First-principles data

We ran MACE-MPA-0 (machine-learned potential) on a freestanding sheet of zinc thioaluminate (ZnAl2S4) and found that its lowest optical phonon frequency at Γ (imaginary shown as negative) is 40.58 cm⁻¹.

We ran DFT (PBEsol) on AgAuLiSn (F-43m) and found that its lowest optical phonon frequency at Γ (imaginary shown as negative) is 102.4 cm⁻¹.

When hafnium germanate (HfGeO4) (P-42_1m) is calculated with DFT (PBEsol), the lowest optical phonon frequency at Γ (imaginary shown as negative) is 91.19 cm⁻¹, the relative permittivity εr (electronic contribution, averaged over directions) is 4.715, the static refractive index n(0) averaged over directions is 2.171 and the Δn (ne − no) is 0.117.

When KSbSn (P6_3mc) is calculated with r2SCAN meta-GGA, the lowest optical phonon frequency at Γ (imaginary shown as negative) is 32.50 cm⁻¹.

When AlGaNP (P3m1) (+2% uniaxial strain along [0001]) is calculated with DFT-LDA, the lowest optical phonon frequency at Γ (imaginary shown as negative) is 123.0 cm⁻¹.

When CuPt-ordered In0.5Ga0.5Sb (at 1 GPa) is calculated with DFT-LDA, the lowest optical phonon frequency at Γ (imaginary shown as negative) is 34.35 cm⁻¹.

We ran DFT (PBE) on GaYN2 (P3m1) and found that its lowest optical phonon frequency at Γ (imaginary shown as negative) is 138.6 cm⁻¹.

We ran PET-OMat-S (machine-learned potential) on CoIrO6Sr2 (I4/m) and found that its lowest optical phonon frequency at Γ (imaginary shown as negative) is 33.46 cm⁻¹.

We ran DFT (PBEsol) on BaCOTi (P3m1) and found that its lowest optical phonon frequency at Γ (imaginary shown as negative) is 108.0 cm⁻¹.

We ran DFT (PBEsol) on SnSi3O8 (C2) and found that its lowest optical phonon frequency at Γ (imaginary shown as negative) is 62.20 cm⁻¹.

When Ce2ZnZrO6 (Fm-3m) is calculated with SevenNet-0 (machine-learned potential), the lowest optical phonon frequency at Γ (imaginary shown as negative) is -291.7 cm⁻¹.

We ran r2SCAN meta-GGA on WMoO6 (Amm2) (-2% biaxial strain in the (001) plane) and found that its lowest optical phonon frequency at Γ (imaginary shown as negative) is 77.51 cm⁻¹.

When Ge5Si3 (P3m1) (+0.5% biaxial strain in the (0001) plane) is calculated with DFT-LDA, the lowest optical phonon frequency at Γ (imaginary shown as negative) is 55.88 cm⁻¹.

We ran DFT (PBE) on rubidium tantalate (RbTaO3) (Amm2) and found that its lowest optical phonon frequency at Γ (imaginary shown as negative) is 59.39 cm⁻¹, its relative permittivity εr (electronic contribution, averaged over directions) is 5.122 and its static refractive index n(0) averaged over directions is 2.263.

We ran DFT (PBE) on a sheet of ZrSnS4 (+2% uniaxial strain in its plane, at right angles to a shortest lattice vector) and found that its lowest optical phonon frequency at Γ (imaginary shown as negative) is 25.63 cm⁻¹.

We ran DFT (PBE) on Cd2GeO6Ti (R3) (on the lattice of Mg2TiGeO6) and found that its lowest optical phonon frequency at Γ (imaginary shown as negative) is 123.8 cm⁻¹ and its relative permittivity εr (electronic contribution, averaged over directions) is 5.086.